hexagonal La2O3 [P-3m1], F on O's site next to Hf on La's site, charge -1, spin 1/2, on the O site with 6 La at a mean 2.73 Å, about C1 symmetry, nucleus: La with 7 O at 2.32 to 2.73 Å, 3.85 Å from the atom with the most spin; HSE06 (remark: the cell is far too small for this state; the isotropic part lacks core polarization); smallest-magnitude principal value of the ¹³⁹La hyperfine tensor 24.1 MHz; middle eigenvalue of the ¹³⁹La hyperfine interaction tensor (ordered by absolute value) 25.1 MHz; ¹³⁹La A-tensor principal component (largest in magnitude) 25.5 MHz